Calculated properties

ordered Mg0.125Zn0.875Se (F-43m), Bi_Se defect, an ordered alloy, on the 16e site with 4 Zn neighbours at a mean 2.47 Å by hybrid DFT (HSE06) -> r_min(Bi–Zn), charge state q = +2 2.95 Å, displacement of Bi from the lattice site in charge state +2 0.02 Å, r_min(Bi–Zn), charge state q = +1 2.64 Å, displacement of Bi from the lattice site in charge state +1 0.07 Å, r_min(Bi–Zn), charge state q = 0 2.61 Å, displacement of Bi from the lattice site in charge state 0 0.08 Å